Ba4Cu2O7 (P2_1/c, no. 14) was studied in DFT-r2SCAN, where its isochoric specific heat capacity (298 K) equals 0.352 kJ/(kg K).